Computed values

Rb₂Cs₂OBr₂ (space group I4/mmm, #139), Cl substituting for O, 1/5 substitution | DFT-LDA (remark: doubtful: it includes the strain energy of another functional's geometry) | substitution energy: 0.0 eV
Ni₂SrSi₂ (space group I4/mmm, #139), neutral vacant Ni site, 25-site supercell | HISS | density of states within about 0.4 eV of the Fermi level: 0.388 states/eV per atom
Y₈Si₃Te₃Se (space group R3̄m, #166), neutral vacant Si site, 30-site supercell | SG4 | density of states within about 0.4 eV of the Fermi level: 0.499 states/eV per atom
Sc₄Si₃GeO₁₄ (space group P1, #1) | SevenNet-0 (machine-learned potential) | highest zone-centre vibration of the computed cell: 1138 cm⁻¹ | energy of mixing from Sc2Si2O7 and Sc2Ge2O7 in the P21/c structure: 3.674 meV/atom